We ran GGA-PBE on the indium aluminum oxide InAlO3 (space group R3c) (biaxial ε∥ = +3%, (0001) plane) (remark: doubtful) and found that its direction-averaged hole mass mh (harmonic mean) is 2.148 m_0. When the scandium gallium nitride Sc4Ga3N7 (space group Cm) is calculated with GGA-PBEsol, the direction-averaged hole mass mh (harmonic mean) is 0.451 m_0. When the copper indium aluminum oxide Cu3In2AlO6 (space group P-3m1) (biaxial ε∥ = -0.5%, (10-10) plane) is calculated with GGA-PBEsol (remark: doubtful), the direction-averaged hole mass mh (harmonic mean) is 2.277 m_0. When PbSiCl6 (space group P312) ([11-20]–[0001] shear strain: +2.25%) is calculated with PBE+D3(BJ) (remark: doubtful), the direction-averaged hole mass mh (harmonic mean) is 2.703 m_0. We ran mBJ on the indium aluminum phosphide In5AlP6 (space group Pm) and found that its direction-averaged hole mass mh (harmonic mean) is 0.274 m_0. We ran AM05 on the barium titanium tin oxide Ba2TiSnO6 (space group P4/mmm) and found that its direction-averaged hole mass mh (harmonic mean) is 1.117 m_0. When InBN2 (space group P3m1) is calculated with LDA, the direction-averaged hole mass mh (harmonic mean) is 0.446 m_0. We ran GGA-PBEsol on NaH2AlCO5 (space group Imma) (under uniaxial strain of +2% in the [001] direction, other dimensions fixed) (remark: doubtful) and found that its direction-averaged hole mass mh (harmonic mean) is 5.259 m_0. We ran GGA-PBE on GeSc2Se2Te2 (space group Imm2) (remark: doubtful: the gap is so narrow that the bands may be inverted) and found that its direction-averaged hole mass mh (harmonic mean) is 0.207 m_0. When cubic perovskite BaZrO3 (-2.4% uniaxial deformation along [111]) is calculated with GLLB-SC, the direction-averaged hole mass mh (harmonic mean) is 1.427 m_0. When SiO2 (space group Fd-3m) is calculated with PBE+D3(BJ) (remark: doubtful), the direction-averaged hole mass mh (harmonic mean) is 1.580 m_0. We ran GGA-PBE on Sn3SiO8 (space group Cmmm) (at 10 GPa) and found that its direction-averaged hole mass mh (harmonic mean) is 1.508 m_0. When PbFCl-type CaFCl is calculated with LDA (remark: doubtful), the direction-averaged hole mass mh (harmonic mean) is 5.646 m_0. We ran GGA-PBEsol on the cadmium zinc manganese oxide CdZnMn4O8 (space group F222) and found that its direction-averaged hole mass mh (harmonic mean) is 2.216 m_0 and its largest single-site spin moment (m_max) is 3.049 μB. When anhydrite II (CaSO4) is calculated with r²SCAN (remark: doubtful), the direction-averaged hole mass mh (harmonic mean) is 3.593 m_0. When T1-phase NaNbO3 is calculated with GGA-PBEsol (remark: doubtful), the direction-averaged hole mass mh (harmonic mean) is 1.757 m_0. When the sodium silicide NaSi (space group C2/c) (biaxial ε∥ = +2.4%, (001) plane) is calculated with GGA-PBE, the direction-averaged hole mass mh (harmonic mean) is 0.794 m_0. We ran LDA+U on the barium zirconium titanium oxide Ba2ZrTiO6 (space group Amm2) (-0.5% uniaxial deformation along [100]) and found that its direction-averaged hole mass mh (harmonic mean) is 1.323 m_0. When the zirconium titanium oxide ZrTiO4 (space group Cmmm) (biaxial ε∥ = -1%, (001) plane) is calculated with GGA-PBEsol, the direction-averaged hole mass mh (harmonic mean) is 1.879 m_0, the energy relative to the unstrained structure is 2.848 meV per atom and the mean in-plane stress (negative in compression) is -3.678 GPa. We ran GGA-PBEsol on Hf2N2O (space group C2/c) and found that its direction-averaged hole mass mh (harmonic mean) is 0.676 m_0. We ran GGA-PBEsol on LuScSi2O7 (space group C2) (biaxial ε∥ = -1.5%, (001) plane) and found that its direction-averaged hole mass mh (harmonic mean) is 2.857 m_0, its energy relative to the unstrained structure is 4.193 meV per atom and its mean in-plane stress (negative in compression) is -3.580 GPa. When the cesium tantalum niobium oxide Cs2TaNbO6 (space group Fm-3m) is calculated with SCAN (remark: doubtful), the direction-averaged hole mass mh (harmonic mean) is 0.607 m_0. We ran GGA-PBE on zinc-blende CdS (biaxial ε∥ = +1.5%, (111) plane) and found that its direction-averaged hole mass mh (harmonic mean) is 0.300 m_0, its energy relative to the unstrained structure is 3.341 meV per atom and its mean in-plane stress (negative in compression) is 1.394 GPa. In experiments on unstrained CdS (phase not stated), the hole mass is 0.8 m_e (weighted average). We ran GFN1-xTB (tight binding) on lonsdaleite (C) (space group P63/mmc) (at 4 GPa) and found that its direction-averaged hole mass mh (harmonic mean) is 0.547 m_0. In experiments on C (diamond, Fd-3m), the hole mass is 1.1 m_e (single crystal, 1e+16 carriers per cm³, 300 K, type IIb, p-type, optical). We ran r²SCAN on TiGeN2O (space group Cm) ([001]–[010] shear strain: +1.5%) and found that its direction-averaged hole mass mh (harmonic mean) is 1.371 m_0, its energy relative to the unstrained structure is 0.271 meV per atom and its shear stress σs is 0.414 GPa. We ran LDA on cubic CaTiO3 (space group Pm-3m) (remark: doubtful) and found that its direction-averaged hole mass mh (harmonic mean) is 1.138 m_0. We ran GGA-PBE on Au2CdMnCl6 (space group R3) (remark: doubtful) and found that its direction-averaged hole mass mh (harmonic mean) is 1.486 m_0. We ran GGA-PBEsol on the potassium scandium titanium oxide KScTi2O6 (space group Amm2) and found that its direction-averaged hole mass mh (harmonic mean) is 1.596 m_0. We ran GGA-PBEsol on Li3AlH6 (space group R-3) (+1% uniaxial strain along [0001]) and found that its direction-averaged hole mass mh (harmonic mean) is 0.963 m_0, its energy relative to the unstrained structure is 0.085 meV per atom and its axial stress under uniaxial loading (tensile positive) is 0.525 GPa. When HfSi5N8 (space group I-4) is calculated with RPBE (remark: doubtful), the direction-averaged hole mass mh (harmonic mean) is 2.181 m_0. When the barium calcium hafnium oxide BaCaHf2O6 (space group P4/mmm) (at 5 GPa) is calculated with LDA (remark: doubtful), the direction-averaged hole mass mh (harmonic mean) is 1.166 m_0. When tetragonal PbTiO3 (space group P4mm) is calculated with LDA, the direction-averaged hole mass mh (harmonic mean) is 0.428 m_0.